formula	space group	theory	remark	enthalpy of formation [eV atom⁻¹]
Ag2InAlTe4	I-4	OFR2	doubtful: it includes the strain energy of another functional's geometry	-0.34